Computed values

compound; symmetry; method; total magnetic moment per atom [μ_B/atom]
CoTa; P-6m2, No. 187; DFT (PBEsol); 0.44